Relaxed structures from a DFT study of Zn on Hf's site near the interface of amorphous HfO2 on amorphous InGa3Zn2O8

They can include metastable forms and reference structures, such as a clean host or a free molecule. Learned potentials proposed many of the starting structures, and made any amorphous part.

A periodic cell (Ga30Hf39In10O160Zn21), relaxed in r2SCAN:
260
Lattice="11 0 0 0 11 0 0 0 25.96" pbc="T T T"
O 6.304 8.34 0.002
Ga 0.853 4.82 0.195
O 0.621 1.307 0.366
Ga 1.809 9.321 0.544
O 4.513 5.718 0.723
O 4.27 10.967 0.654
O 0.571 7.981 0.776
O 10.251 5.8 0.948
O 3.456 8.435 0.901
Zn 4.752 1.869 0.987
In 9.716 2.418 1.084
O 7.666 9.944 1.328
Zn 7.258 0.838 1.712
O 1.824 5.48 1.679
O 7.178 5.85 1.699
Zn 7.076 7.952 1.799
In 9.763 9.813 1.827
O 1.015 10.33 1.919
Ga 1.388 1.27 2.12
O 6.207 2.599 2.135
Zn 5.713 4.556 2.088
Ga 4.493 9.753 2.089
O 3.143 2.005 2.173
Ga 0.497 6.75 2.262
O 9.051 7.776 2.31
O 0.574 3.013 2.369
O 9.325 0.847 2.468
O 8.873 3.694 2.547
Ga 8.889 5.576 2.52
In 3.457 6.751 2.455
Zn 2.632 3.82 2.695
O 5.223 8.06 2.856
O 5.751 0.041 2.985
O 1.693 7.836 3.148
O 4.236 4.894 3.368
O 3.323 10.145 3.46
Zn 7.544 2.826 3.63
O 10.579 5.773 3.554
Zn 4.034 0.985 3.705
Ga 1.484 9.642 3.726
Ga 0.169 4.05 3.88
O 1.166 0.738 4.049
O 10.303 9.632 3.977
O 8.157 6.049 4.26
In 10.08 0.787 4.503
In 9.069 7.934 4.478
Ga 6.742 10.635 4.463
O 1.901 4.258 4.552
Ga 5.446 7.867 4.711
O 7.106 8.869 4.667
O 8.009 0.973 4.92
O 3.463 6.897 4.872
O 10.24 2.954 5.026
O 6.578 3.557 5.073
Ga 3.462 5.048 5.158
O 3.673 1.945 5.268
Ga 7.211 5.179 5.53
O 1.627 9.317 5.589
O 5.888 6.42 5.714
O 5.872 0.222 5.973
In 1.899 1.204 6.022
Ga 2.767 8.025 6.134
Zn 5.05 2.89 6.16
O 4.585 8.683 6.337
O 9.756 7.886 6.435
O 10.817 0.308 6.54
Zn 0.03 9.3 6.697
Ga 7.451 1.096 6.762
Ga 10.453 3.395 6.797
O 4.064 4.517 6.828
Ga 4.753 10.366 7.123
O 7.959 5.179 7.237
O 1.052 2.624 7.312
O 10.556 5.144 7.278
Zn 5.682 7.22 7.415
O 3.043 10.994 7.402
O 9.088 2.304 7.541
O 6.308 2.32 7.552
Ga 9.127 6.612 7.606
O 2.047 7.45 7.723
O 8.322 10.741 7.763
Ga 9.931 0.627 8.19
O 7.428 7.642 8.209
Zn 0.936 5.894 8.276
In 7.699 3.604 8.646
O 5.792 10.402 8.62
O 0.414 9.819 8.659
Ga 4.206 4.67 8.763
O 4.549 6.655 8.866
Ga 7.464 9.408 8.853
Ga 2.217 10.337 8.921
Zn 1.77 2.664 9.021
O 3.766 2.88 9.144
Zn 5.45 1.557 9.164
O 10.218 6.904 9.191
O 6.018 4.627 9.541
Ga 2.87 7.394 9.469
O 2.37 5.475 9.596
O 3.479 9.183 9.616
O 1.959 0.793 9.967
O 9.92 1.001 10.014
O 7.19 2.031 10.045
Ga 10.738 8.692 10.013
O 8.965 9.318 10.122
In 6.306 6.631 10.212
O 8.894 4.156 10.388
O 6.443 8.83 10.474
Ga 9.552 5.87 10.645
O 1.351 7.844 10.612
Ga 4.902 9.914 10.682
O 4.833 0.741 10.771
O 1.114 3.162 10.753
Ga 8.323 0.926 10.994
Zn 0.499 0.462 11.131
In 3.31 2.024 11.231
O 8.149 6.858 11.164
Ga 1.834 4.818 11.405
Zn 7.182 3.445 11.491
O 3.536 4.053 11.691
O 10.963 5.36 11.687
Ga 7.963 8.785 11.686
O 4.964 6.782 11.808
O 0.107 9.62 11.857
In 10.232 3.173 12.004
O 7.741 10.66 12.192
O 4.644 9.501 12.439
O 8.313 2.111 12.47
Ga 4.721 5.138 12.52
Ga 1.165 8.081 12.511
O 10.885 1.274 12.782
O 6.353 4.384 12.823
O 2.092 6.343 12.831
O 2.713 0.947 12.912
Zn 5.683 8.062 13.198
O 1.202 3.715 13.326
O 7.599 8.216 13.386
Zn 10.312 10.406 13.429
O 10.606 7.471 13.451
Zn 3.503 10.288 13.651
O 9.628 4.257 13.793
Hf 0.239 5.562 13.856
Hf 7.355 0.798 14.05
Hf 1.434 1.911 14.091
O 2.164 8.659 14.054
O 4.319 5.26 14.324
O 5.654 1.962 14.472
Zn 5.784 3.897 14.614
Zn 8.944 7.499 14.571
Hf 3.225 6.854 14.698
O 8.901 10.591 14.72
O 4.92 7.983 14.986
O 0.554 10.902 15.088
O 8.399 2.056 15.304
O 6.146 10.644 15.328
O 1.661 5.666 15.362
O 2.793 2.334 15.541
O 0.059 2.353 15.612
O 10.114 5.885 15.616
O 3.37 10.635 15.56
Hf 9.473 3.824 15.782
Hf 4.648 1.164 16.05
Hf 9.861 0.768 16.074
Hf 1.666 9.503 16.09
O 7.889 7.73 16.215
Hf 6.141 8.876 16.437
O 6.091 4.231 16.495
O 2.678 7.657 16.607
O 10.981 8.159 16.66
O 4.854 3.511 16.881
O 0.063 4.133 17.13
Hf 0.722 6.277 17.059
Hf 1.851 3.021 17.207
O 8.471 4.492 17.378
O 10.072 10.408 17.544
O 5.924 1.16 17.63
O 5.429 7.185 17.568
Hf 9.148 8.495 17.747
O 9.458 1.932 17.828
Hf 6.85 5.742 17.882
O 7.513 9.706 17.861
O 2.173 10.061 17.89
O 3.442 1.864 17.96
O 4.976 9.651 18.034
O 2.227 4.858 18.058
Hf 3.651 8.088 18.444
O 0.971 1.734 18.509
Hf 5.227 2.76 18.84
O 8.201 6.94 18.769
Hf 9.999 3.719 18.875
O 10.715 5.808 18.875
O 1.62 7.526 18.99
Hf 10.046 0.509 19.228
Hf 6.397 10.886 19.215
Hf 2.638 0.475 19.326
O 5.926 4.748 19.277
O 10.128 8.431 19.55
O 3.802 6.506 19.736
O 6.917 2.085 19.81
Hf 1.747 5.645 19.92
O 4.614 0.919 20.01
O 8.674 4.575 20.078
O 3.2 9.44 20.122
O 8.369 10.796 20.118
O 0.716 10.809 20.173
O 0.646 3.915 20.271
Hf 9.45 6.505 20.436
O 9.771 2.166 20.468
O 4.165 3.417 20.463
Hf 0.935 8.788 20.533
O 6.138 9.727 20.96
O 2.321 1.633 21.125
Hf 4.694 5.298 21.179
Hf 7.651 3.212 21.292
O 0.387 6.794 21.277
O 8.074 7.682 21.351
Hf 0.515 2.314 21.532
O 2.612 5.538 21.751
Hf 8.104 9.627 21.822
O 6.612 4.875 21.898
Hf 4.346 9.023 21.868
O 10.273 9.468 21.946
Hf 4.189 1.993 22.014
O 5.288 7.155 22.03
O 2.269 8.411 22.167
O 9.107 5.587 22.372
O 6.219 2.132 22.496
O 4.191 10.942 22.516
O 4.23 3.96 22.913
Hf 7.216 6.634 22.911
O 8.69 2.78 22.98
O 0.459 3.483 23.118
Hf 1.613 6.734 23.083
O 0.406 0.928 23.216
O 7.224 8.663 23.512
O 8.665 10.744 23.505
Hf 10.661 10.137 23.757
Hf 9.61 4.391 23.904
O 3.148 1.693 24.018
O 0.288 8.172 23.959
O 4.28 8.905 24.014
Hf 7.089 2.166 24.407
O 3.101 6.342 24.398
O 0.299 5.767 24.518
O 5.799 5.93 24.453
Hf 3.903 10.839 24.555
O 6.051 0.277 24.671
Hf 1.247 2.168 24.654
O 8.52 6.441 24.656
Hf 4.129 4.457 24.799
O 1.898 10.256 24.937
O 8.002 3.882 25.097
Hf 7.481 9.934 25.156
Hf 4.638 7.43 25.348
O 5.4 2.966 25.397
Hf 10.172 7.335 25.402
O 10.657 3.47 25.519
O 2.314 3.801 25.473
O 9.589 9.383 25.526
Zn 7.187 5.463 25.805
O 8.191 1.235 25.885

A periodic cell (Ga30Hf39In10O160Zn21), relaxed in HSE06:
260
Lattice="11 0 0 0 11 0 0 0 25.96" pbc="T T T"
Ga 0.821 4.854 0.196
O 0.611 1.338 0.385
Ga 1.8 9.341 0.561
O 4.495 5.753 0.697
O 4.276 10.985 0.667
O 0.56 8.005 0.781
O 3.452 8.455 0.899
Zn 4.744 1.885 1.017
O 10.233 5.835 0.953
In 9.728 2.429 1.114
O 7.665 9.968 1.307
Zn 7.259 0.851 1.705
O 1.808 5.5 1.67
O 7.168 5.854 1.707
Zn 7.065 7.967 1.801
In 9.746 9.833 1.842
O 0.996 10.346 1.93
Ga 1.38 1.277 2.139
Zn 5.738 4.554 2.144
Ga 4.486 9.765 2.097
O 3.128 2.017 2.189
O 6.215 2.595 2.156
Ga 0.493 6.766 2.263
O 9.034 7.807 2.318
O 0.569 3.015 2.397
In 3.453 6.766 2.44
O 9.323 0.858 2.492
Ga 8.884 5.587 2.524
O 8.875 3.708 2.554
Zn 2.605 3.838 2.694
O 5.207 8.07 2.863
O 5.746 0.038 2.997
O 1.701 7.846 3.133
O 4.217 4.916 3.347
O 3.305 10.159 3.448
O 10.579 5.779 3.544
Zn 4.02 0.988 3.712
Zn 7.571 2.812 3.652
Ga 1.478 9.644 3.73
Ga 0.161 4.06 3.896
O 10.293 9.637 3.979
O 1.161 0.736 4.072
O 8.165 6.065 4.26
In 10.085 0.782 4.525
In 9.058 7.948 4.483
Ga 6.737 10.633 4.468
O 1.897 4.279 4.551
Ga 5.441 7.864 4.717
O 7.099 8.869 4.652
O 8.013 0.958 4.938
O 3.468 6.902 4.871
O 10.248 2.952 5.038
O 6.566 3.589 5.044
Ga 3.457 5.06 5.151
O 3.679 1.921 5.293
Ga 7.221 5.191 5.528
O 1.624 9.299 5.584
O 5.897 6.426 5.718
O 5.882 0.195 5.989
In 1.91 1.182 6.036
Ga 2.775 8.024 6.136
Zn 5.064 2.894 6.155
O 4.588 8.672 6.337
O 9.769 7.87 6.423
O 10.818 0.293 6.556
Zn 0.038 9.288 6.711
Ga 7.453 1.055 6.778
Ga 10.478 3.381 6.809
O 4.067 4.518 6.812
Ga 4.76 10.342 7.136
O 7.99 5.166 7.218
O 1.067 2.592 7.317
O 10.575 5.126 7.286
Zn 5.704 7.203 7.434
O 3.047 10.967 7.406
O 6.335 2.309 7.535
O 9.114 2.296 7.554
Ga 9.141 6.606 7.605
O 2.071 7.434 7.721
O 8.334 10.728 7.783
Ga 9.932 0.628 8.2
O 7.458 7.632 8.189
Zn 0.943 5.898 8.28
In 7.723 3.595 8.624
O 5.813 10.366 8.618
Ga 4.221 4.659 8.747
O 0.437 9.791 8.673
O 4.567 6.641 8.887
Ga 7.484 9.372 8.861
Ga 2.229 10.317 8.932
Zn 1.803 2.629 9.024
O 3.792 2.867 9.139
Zn 5.488 1.549 9.162
O 10.222 6.892 9.197
O 6.042 4.622 9.477
Ga 2.883 7.375 9.468
O 2.387 5.453 9.584
O 3.492 9.164 9.607
O 1.992 0.767 9.991
O 9.942 0.962 10.027
O 7.241 1.996 10.014
Ga 10.754 8.68 10.032
O 8.974 9.293 10.137
In 6.297 6.577 10.265
O 8.913 4.139 10.369
O 6.455 8.786 10.473
Ga 9.564 5.85 10.648
O 1.37 7.822 10.614
O 1.093 3.14 10.729
Ga 4.921 9.885 10.666
O 4.871 0.712 10.756
Ga 8.342 0.89 10.996
Zn 0.52 0.44 11.153
In 3.362 1.989 11.221
O 8.153 6.83 11.16
Zn 7.24 3.416 11.443
Ga 1.836 4.781 11.379
O 3.518 4.009 11.679
O 10.989 5.337 11.668
Ga 7.966 8.768 11.691
O 4.963 6.718 11.842
O 0.123 9.595 11.859
In 10.277 3.135 11.993
O 7.746 10.646 12.203
O 4.634 9.449 12.405
O 8.357 2.085 12.463
Ga 1.168 8.027 12.513
Ga 4.679 5.075 12.553
O 6.284 4.276 12.707
O 10.967 1.278 12.819
O 2.12 6.302 12.839
O 2.808 0.939 12.919
Zn 5.683 8.031 13.191
O 1.269 3.708 13.308
O 10.608 7.411 13.405
O 7.603 8.192 13.386
Zn 10.361 10.383 13.466
Zn 3.481 10.21 13.62
O 9.709 4.204 13.758
Hf 0.261 5.521 13.839
Hf 7.414 0.833 14.07
Hf 1.542 1.937 14.081
O 2.165 8.601 14.062
O 4.379 5.237 14.382
Zn 8.867 7.34 14.536
O 5.772 2.074 14.648
Zn 5.984 4.008 14.625
Hf 3.237 6.824 14.718
O 8.916 10.658 14.744
O 4.916 7.981 14.978
O 0.536 10.768 15.064
O 8.495 2.098 15.316
O 6.115 10.66 15.257
O 1.652 5.646 15.36
O 2.973 2.421 15.505
O 7.345 5.04 15.514
O 3.346 10.61 15.522
O 10.058 5.95 15.578
O 0.37 2.196 15.733
Hf 9.096 4.049 15.727
Hf 4.632 1.092 16.008
Hf 9.948 0.824 16.096
Hf 1.649 9.45 16.103
O 7.832 7.698 16.26
Hf 6.111 8.921 16.426
O 2.704 7.641 16.616
O 10.982 8.123 16.69
O 10.949 4.123 17.035
Hf 0.659 6.202 17.037
Hf 1.795 3.005 17.125
Hf 7.031 5.886 17.403
O 10.121 10.403 17.529
O 5.935 1.248 17.583
O 5.413 4.423 17.611
O 8.478 4.387 17.64
O 5.444 7.268 17.562
Hf 9.172 8.526 17.738
O 7.511 9.743 17.815
O 9.497 1.848 17.882
O 3.503 1.96 17.897
O 2.198 10.081 17.874
O 2.137 4.851 18.015
O 4.961 9.723 17.988
Hf 3.674 8.069 18.448
O 1.043 1.753 18.52
O 8.273 6.904 18.682
Hf 5.254 2.733 18.868
Hf 9.999 3.672 18.851
O 6.03 4.761 18.92
O 10.736 5.791 18.893
O 1.646 7.542 19.012
Hf 6.397 10.892 19.183
Hf 10.064 0.448 19.258
Hf 2.65 0.511 19.281
O 10.125 8.474 19.537
O 3.79 6.429 19.733
O 6.918 2.086 19.848
Hf 1.715 5.644 19.896
O 4.611 0.935 19.974
O 3.239 9.43 20.11
O 8.348 10.781 20.091
O 8.774 4.527 20.2
O 0.784 10.812 20.174
O 0.669 3.916 20.293
Hf 9.425 6.495 20.409
O 9.834 2.098 20.477
O 4.337 3.497 20.506
Hf 0.949 8.79 20.519
O 6.129 9.762 20.93
O 2.368 1.696 21.103
Hf 7.621 3.251 21.321
Hf 4.564 5.386 21.341
O 0.355 6.824 21.273
O 8.052 7.697 21.314
Hf 0.542 2.332 21.526
O 6.561 4.948 21.778
O 2.529 5.55 21.777
Hf 8.099 9.636 21.801
Hf 4.341 9.095 21.866
O 10.254 9.515 21.927
Hf 4.184 2.041 22.045
O 5.244 7.221 22.049
O 2.259 8.441 22.163
O 9.052 5.645 22.423
O 4.208 0 22.535
O 6.196 2.198 22.548
Hf 7.209 6.672 22.904
O 8.666 2.811 22.988
O 4.169 3.998 22.963
O 0.422 3.485 23.137
Hf 1.567 6.786 23.091
O 0.42 0.941 23.228
O 7.203 8.688 23.482
O 8.649 10.749 23.501
Hf 10.636 10.168 23.744
Hf 9.601 4.409 23.904
O 3.127 1.724 24.033
O 0.257 8.209 23.957
O 4.265 8.958 24.018
Hf 7.073 2.212 24.442
O 5.775 5.962 24.424
O 3.078 6.381 24.388
O 0.27 5.8 24.523
Hf 3.894 10.879 24.579
O 6.06 0.31 24.701
Hf 1.224 2.196 24.668
O 8.481 6.533 24.682
Hf 4.097 4.496 24.862
O 1.91 10.283 24.967
O 7.971 3.95 25.069
Hf 7.473 9.942 25.145
Hf 4.621 7.47 25.327
O 5.374 3.003 25.431
Hf 10.152 7.372 25.414
O 10.632 3.499 25.54
O 2.283 3.83 25.489
O 9.582 9.417 25.529
Zn 7.164 5.527 25.799
O 8.202 1.306 25.903
O 6.296 8.352 25.957

A periodic cell (Ga30Hf39In10O160Zn21, charge -1, net moment 1 μB), relaxed in HSE06:
260
Lattice="11 0 0 0 11 0 0 0 25.96" pbc="T T T"
O 6.274 8.359 0.012
Ga 0.85 4.845 0.17
O 0.63 1.339 0.396
Ga 1.799 9.349 0.563
O 4.508 5.744 0.722
O 4.284 10.982 0.668
O 0.504 8.063 0.825
O 10.256 5.837 0.942
O 3.44 8.451 0.905
Zn 4.753 1.886 0.997
In 9.746 2.43 1.114
O 7.689 9.96 1.297
Zn 7.277 0.846 1.692
O 1.817 5.505 1.653
O 7.177 5.849 1.704
Zn 7.066 7.962 1.795
In 9.766 9.808 1.83
O 1.028 10.36 1.946
Ga 1.397 1.282 2.146
O 6.212 2.611 2.143
Zn 5.704 4.57 2.086
Ga 4.493 9.768 2.095
O 3.145 2.023 2.191
Ga 0.502 6.765 2.255
O 9.016 7.789 2.34
O 0.584 3.018 2.403
In 3.461 6.765 2.443
O 9.341 0.848 2.481
Ga 8.888 5.603 2.529
O 8.895 3.717 2.557
Zn 2.61 3.843 2.696
O 5.211 8.076 2.867
O 5.763 0.046 2.987
O 1.713 7.841 3.134
O 4.217 4.919 3.36
O 10.587 5.786 3.54
O 3.327 10.161 3.465
Zn 7.548 2.852 3.626
Zn 4.034 0.998 3.715
Ga 1.496 9.644 3.731
Ga 0.157 4.065 3.894
O 10.297 9.634 3.97
O 1.169 0.745 4.082
O 8.178 6.058 4.279
In 10.086 0.783 4.513
In 9.052 7.955 4.492
Ga 6.742 10.645 4.467
O 1.892 4.288 4.554
Ga 5.436 7.875 4.722
O 7.095 8.88 4.667
O 8.018 0.963 4.936
O 3.47 6.911 4.883
O 10.254 2.956 5.043
O 6.58 3.584 5.067
Ga 3.451 5.069 5.155
O 3.674 1.943 5.29
Ga 7.22 5.196 5.542
O 1.621 9.298 5.584
O 5.898 6.436 5.722
O 5.869 0.225 5.973
In 1.902 1.216 6.039
Ga 2.773 8.031 6.146
Zn 5.056 2.911 6.164
O 4.584 8.69 6.34
O 9.768 7.883 6.429
O 10.812 0.307 6.552
Zn 0.039 9.3 6.715
Ga 7.444 1.089 6.768
Ga 10.461 3.4 6.813
O 4.057 4.533 6.82
Ga 4.752 10.369 7.126
O 7.979 5.182 7.238
O 1.047 2.608 7.334
O 10.567 5.144 7.288
Zn 5.696 7.217 7.437
O 3.036 10.988 7.402
O 6.321 2.326 7.548
O 9.093 2.319 7.554
Ga 9.127 6.627 7.615
O 2.058 7.445 7.726
O 8.319 10.753 7.768
Ga 9.919 0.647 8.186
O 7.451 7.661 8.171
Zn 0.927 5.912 8.3
O 5.805 10.399 8.605
In 7.701 3.616 8.654
O 0.434 9.802 8.671
Ga 4.2 4.684 8.759
Ga 7.465 9.399 8.845
O 4.549 6.669 8.886
Ga 2.22 10.347 8.935
Zn 1.78 2.662 9.045
Zn 5.465 1.577 9.172
O 3.77 2.895 9.151
O 10.213 6.904 9.204
O 6.015 4.652 9.486
Ga 2.867 7.399 9.475
O 2.377 5.475 9.602
O 3.476 9.188 9.612
O 1.964 0.794 9.989
O 9.926 0.98 10.009
O 7.2 2.046 10.05
Ga 10.741 8.699 10.033
O 8.957 9.314 10.115
In 6.271 6.601 10.273
O 8.89 4.16 10.383
O 6.428 8.808 10.454
O 1.356 7.838 10.619
O 4.822 0.729 10.743
Ga 9.546 5.864 10.659
Ga 4.9 9.907 10.682
O 1.102 3.173 10.763
Ga 8.332 0.933 10.985
O 8.135 6.859 11.137
Zn 0.496 0.459 11.152
In 3.332 2.019 11.243
Ga 1.833 4.821 11.421
Zn 7.239 3.454 11.52
O 3.517 4.035 11.713
O 10.957 5.353 11.695
Ga 7.944 8.803 11.666
O 0.095 9.604 11.848
O 4.95 6.733 11.855
In 10.278 3.165 12.05
O 7.708 10.681 12.167
O 4.63 9.476 12.421
O 8.382 2.106 12.458
Ga 1.151 8.047 12.521
Ga 4.704 5.087 12.584
O 10.955 1.283 12.819
O 6.314 4.324 12.81
O 2.079 6.316 12.84
O 2.785 0.956 12.928
Zn 5.678 8.05 13.204
O 1.204 3.71 13.353
O 10.595 7.443 13.436
O 7.593 8.226 13.352
Zn 10.358 10.394 13.469
Zn 3.513 10.255 13.664
O 9.643 4.246 13.796
Hf 0.214 5.537 13.878
Hf 7.392 0.832 14.046
O 2.163 8.638 14.048
Hf 1.519 1.923 14.117
O 4.327 5.274 14.385
O 5.741 2.01 14.458
Zn 8.885 7.463 14.55
Hf 3.217 6.867 14.719
O 8.911 10.666 14.728
Zn 5.869 4.001 14.758
O 4.899 8.024 14.981
O 0.521 10.78 15.058
O 8.454 2.124 15.323
O 6.139 10.674 15.298
O 1.621 5.698 15.367
O 2.92 2.468 15.52
O 3.328 10.701 15.547
O 10.02 5.965 15.621
O 7.224 5.051 15.711
O 0.356 2.163 15.777
Hf 8.994 4.109 15.768
Hf 4.667 1.212 15.994
Hf 9.899 0.837 16.102
Hf 1.655 9.489 16.107
O 7.895 7.854 16.206
Hf 6.134 8.922 16.435
O 2.709 7.679 16.607
O 5.168 3.364 16.703
O 10.994 8.135 16.699
O 10.926 4.122 17.04
Hf 0.639 6.212 17.056
Hf 1.759 2.981 17.158
O 5.437 7.21 17.536
O 10.101 10.4 17.525
O 5.916 1.179 17.611
O 8.453 4.313 17.726
Hf 6.921 5.762 17.683
Hf 9.156 8.527 17.729
O 9.457 1.831 17.892
O 7.505 9.734 17.884
O 2.17 10.08 17.897
O 3.411 1.912 17.957
O 2.143 4.831 18.012
O 4.975 9.667 18.036
Hf 3.67 8.078 18.432
O 0.956 1.767 18.595
O 8.25 6.886 18.688
Hf 5.225 2.776 18.812
Hf 10.018 3.648 18.866
O 10.737 5.768 18.911
O 1.636 7.52 19.005
O 5.934 4.716 19.058
Hf 6.385 10.897 19.213
Hf 10.052 0.444 19.254
Hf 2.638 0.497 19.313
O 10.123 8.438 19.549
O 3.802 6.446 19.676
O 6.883 2.08 19.817
Hf 1.741 5.626 19.901
O 4.603 0.926 20
O 3.225 9.417 20.119
O 8.345 10.794 20.133
O 8.817 4.524 20.248
O 0.753 10.789 20.192
O 0.693 3.907 20.33
Hf 9.448 6.489 20.433
O 9.806 2.096 20.488
O 4.214 3.436 20.463
Hf 0.951 8.772 20.512
O 6.127 9.737 20.949
O 2.349 1.623 21.143
Hf 4.68 5.325 21.158
Hf 7.634 3.211 21.281
O 0.382 6.792 21.281
O 8.044 7.673 21.317
Hf 0.537 2.299 21.518
O 2.627 5.577 21.739
O 6.609 4.904 21.832
Hf 8.091 9.615 21.803
Hf 4.349 9.048 21.863
O 10.25 9.462 21.942
Hf 4.2 2.002 22.005
O 5.263 7.172 22.01
O 2.265 8.428 22.162
O 6.217 2.153 22.527
O 9.091 5.678 22.467
O 4.219 10.961 22.536
O 4.221 3.969 22.906
Hf 7.203 6.654 22.911
O 8.686 2.786 22.965
O 0.451 3.456 23.133
Hf 1.611 6.759 23.067
O 0.41 0.923 23.24
O 7.167 8.682 23.476
O 8.647 10.731 23.498
Hf 10.641 10.142 23.739
Hf 9.638 4.366 23.869
O 3.152 1.704 24.034
O 0.316 8.199 23.976
O 4.262 8.922 24.019
Hf 7.09 2.206 24.42
O 5.774 5.95 24.441
O 3.084 6.351 24.404
O 0.288 5.783 24.505
Hf 3.915 10.857 24.567
O 6.077 0.301 24.709
Hf 1.251 2.167 24.666
O 8.457 6.61 24.713
Hf 4.121 4.474 24.779
O 7.988 3.963 25.023
O 1.924 10.292 24.974
Hf 7.477 9.914 25.132
Hf 4.616 7.445 25.344
O 5.397 3.001 25.412
Hf 10.173 7.351 25.393
O 10.652 3.491 25.536
O 2.307 3.817 25.462
O 9.585 9.406 25.508
Zn 7.194 5.523 25.795
O 8.214 1.336 25.908
